4H-SiC, S_C-Ti_Si associate, 4H polytype, charge +1, spin 1/2, on the quasi-cubic site of C and the quasi-cubic site of Si, about Cs symmetry, nucleus: Ti with 4 C at 1.97 to 2.40 Å, 1 S at 2.39 Å and 1 Si at 2.64 Å, part of the defect and with the most spin by PBEsol on HSE06 geometries (remark: not fully relaxed) -> ∫(ρ↑ − ρ↓) dV over the atom's Voronoi cell 0.575 electrons
baddeleyite-type HfO2, Sr_Hf-W_Hf associate, charge +1, spin 1/2, about C1 symmetry, nucleus: W with 7 O at 1.80 to 2.24 Å, part of the defect, 3.87 Å from the atom with the most spin by hybrid DFT (HSE06) (remark: this charge is never the stable one) -> ∫(ρ↑ − ρ↓) dV over the atom's Voronoi cell -0.001 electrons, d-orbital spin population in the atom's PAW sphere -0.001 electrons